DFT results

According to HSE06 on r²SCAN geometries, an In atom (neighbours O at 2.08, 2.10, 2.11 and 2.38 Å; nearest metal Ga at 3.04 Å; 1.92 Å from the defect) at an O vacancy (charge +1; the missing O was bonded to 1 In and 1 Ga; nearest metals Ga at 1.9 Å, In at 1.9 Å, In at 3.2 Å, Zn at 3.5 Å and Zn at 3.9 Å) in a-InGaZnO<sub>4</sub> (low density, 4.75 g/cc) (remark: a learned potential made the glass; this form is never the stable one in HSE06) has a s-orbital spin population in the atom's PAW sphere of 0.060 electrons, a p-orbital spin population in the atom's PAW sphere of 0.068 electrons and a d-orbital spin population in the atom's PAW sphere of 0.008 electrons.